1. HoZrSb (I4/mmm): r2SCAN+rVV10 (remark: 4f moments left out; the magnetic order is undecided) magnetic moment per atom 0.06 μB per atom
2. orthorhombic LaMnSi2 (Cmcm), (150) surface plane: r2SCAN meta-GGA adsorption energy E_ads of H at the r2SCAN level -0.28 eV, adsorption energy E_ads of N at the r2SCAN level -0.70 eV, E_ads(H) − E_ads(N) (r2SCAN) 0.42 eV
3. ε-CoSi: DFT-LDA shear elastic modulus 133 GPa, elastic modulus 341 GPa
4. orthorhombic Mg2OS (Pmmn): r2SCAN meta-GGA magnetic moment per atom 0.00 μB per atom
5. rhombohedral Mo2TaTi2 (R-3m), (0001) surface plane: r2SCAN meta-GGA work function φ 3.69 eV
6. monoclinic Al4P6S18 (C2): HSE06 hybrid DFT theoretical band gap 3.21 eV
7. AlErO3 perovskite: r2SCAN meta-GGA ρ 8.05 g/cm3, energy above the convex hull of competing phases -2 meV/atom
8. rhombohedral AuS2Sc (R-3m), start: r²SCAN: G0W0 from r2SCAN min. Eg^dir (G0W0, r2SCAN start) 3.54 eV, minimum direct gap minus fundamental gap from G0W0 on top of r2SCAN 0.90 eV
9. tetragonal Mg2SSe (P-4m2): r2SCAN+U, scaled to measurement photoluminescence (PL) emission energy of divalent manganese from r2SCAN with a Hubbard U correction 2.36 eV
10. hexagonal perovskite Ba5O15Ta4: r2SCAN+rVV10 shear elastic modulus 72 GPa, elastic modulus 183 GPa
11. orthorhombic C2Nb4Si (Cmcm): r2SCAN meta-GGA shear elastic modulus 120 GPa, elastic modulus 308 GPa
12. K3Mn2O8 (R-3m): r2SCAN meta-GGA volume 15.4 Å³/atom